Calculated properties

compound & case & method & remark & energy of the singlet relative to the triplet [kJ/mol] \\
\hline
gaseous Mo(SiH2Cl)Cl3 & - & r²SCAN-D4//ωB97X-D3(BJ) & the singlet is spin-contaminated, so the true gap may be twice this & 37.8 \\
gaseous Mo(OHCH2O)(OH)F2 & - & PW6B95-D3(BJ)//ωB97X-D3(BJ) & the singlet is spin-contaminated, so the true gap may be twice this & 32.6 \\
gaseous MoHCl3 & - & ωB97M-V//ωB97X-D3(BJ) & the singlet is spin-contaminated, so the true gap may be twice this & 38.6 \\
gaseous Mo(N(CH3)2)Cl3 & - & PBE0-D3(BJ)//ωB97X-D3(BJ) & the singlet is spin-contaminated, so the true gap may be twice this & 28.6 \\
gaseous Co(acac)(C2H4)2 & acac: acetylacetonato & r²SCAN-D4//PBE0-D3(BJ) & a ground state's spin is unsure & 17.1 \\
gaseous Mo(CH3)Cl3 & - & PW6B95-D3(BJ)//ωB97X-D3(BJ) & the singlet is spin-contaminated, so the true gap may be twice this & 35.1 \\
gaseous Mo(CH3O)(OH)Cl2 & - & PW6B95-D3(BJ)//ωB97X-D3(BJ) & the singlet is spin-contaminated, so the true gap may be twice this & 32.5 \\
gaseous Mo(N(CH3)2)3(SiH3) & - & PBE0-D3(BJ)//ωB97X-D3(BJ) & a ground state's spin is unsure & 3.4 \\
gaseous CoCp(CO)(py) & py: pyridine & ωB97M-V//PBE0-D3(BJ) & a ground state's spin is unsure & 5.1 \\
gaseous Mo(CH3N(CH3)NH)Cl3 & - & r²SCAN-D4//ωB97X-D3(BJ) & the singlet is spin-contaminated, so the true gap may be twice this & 41.0 \\
gaseous W(HCOO)(OH)Cl2 & - & ωB97M-V//ωB97X-D3(BJ) & the singlet is spin-contaminated, so the true gap may be twice this; strong spin-orbit coupling is left out & 32.4 \\
gaseous Mo((CH3)3CNH)Cl3 & - & r²SCAN-D4//ωB97X-D3(BJ) & the singlet is spin-contaminated, so the true gap may be twice this & 35.5 \\
gaseous Cu(CH3C(O)CHC(CH2)O)(acac) & acac: acetylacetonate & ωB97M-V//ωB97X-D3(BJ) & the singlet is spin-contaminated, so the true gap may be twice this & 1.7 \\
gaseous PdCp2 & - & r²SCAN-D4//PBE0-D3(BJ) & a ground state's spin is unsure & 8.4 \\
gaseous Mo(OH)2F2 & - & r²SCAN-D4//ωB97X-D3(BJ) & the singlet is spin-contaminated, so the true gap may be twice this & 41.9 \\
gaseous Ir(CH3)Cl2 & - & r²SCAN-D4//ωB97X-D3(BJ) & the singlet is spin-contaminated, so the true gap may be twice this; strong spin-orbit coupling is left out & 31.0 \\
gaseous Ru(cymene) & cymene: p-cymene & PW6B95-D3(BJ)//ωB97X-V & the singlet is spin-contaminated, so the true gap may be twice this & 28.9 \\
gaseous IrCp(CO) & - & PW6B95-D3(BJ)//ωB97X-D3(BJ) & the singlet is spin-contaminated, so the true gap may be twice this; strong spin-orbit coupling is left out & 6.1 \\
gaseous MoBr3Cl & - & r²SCAN-D4//ωB97X-D3(BJ) & the singlet is spin-contaminated, so the true gap may be twice this & 41.7 \\
gaseous Co(HCOO)(CO)2 & - & PW6B95-D3(BJ)//ωB97X-D3(BJ) & the singlet is spin-contaminated, so the true gap may be twice this & 21.9 \\
gaseous ReHCl4 & - & r²SCAN-D4//ωB97X-D3(BJ) & the singlet is spin-contaminated, so the true gap may be twice this; strong spin-orbit coupling is left out & 33.3 \\
gaseous MoH2(SiH3)Cp & - & PBE0-D3(BJ)//ωB97X-D3(BJ) & - & 21.2 \\
gaseous MoH3Cp & - & ωB97M-V//ωB97X-D3(BJ) & - & 10.3 \\
gaseous W(SiH3O)2Cl2 & - & r²SCAN-D4//ωB97X-D3(BJ) & strong spin-orbit coupling is left out & 1.2 \\